DFT results

Calculations on the F_N-Mn_Ga complex in gallium nitride (charge +2, spin 2, about Cs symmetry, nucleus: Ga with 4 N at 1.94 to 1.98 Å, 3.14 Å from the atom with the most spin, mean of 2 alike) with PBEsol on HSE06 geometries (remark: the isotropic part lacks core polarization) yield a ⁶⁹Ga isotropic hyperfine coupling of 18.7 MHz and an axial hyperfine coupling constant b of ⁶⁹Ga (with A∥ = a + 2b) of 1.44 MHz.